Crystal	Symmetry	System	Theory	Result
DyFe2B6	Immm	double counting: fixed, bands: r2scan, kelvin: 600, wavelength: 5000	r2SCAN+DMFT at 600 K with a fixed double counting, paramagnetic, from the conductivity under 0.5 eV	DMFT plasma energy from the partial conductivity sum rule with a cutoff of 0.5 eV 3.29 eV
MnAlSi	F222	-	r2SCAN+rVV10	formation enthalpy -0.3 eV atom⁻¹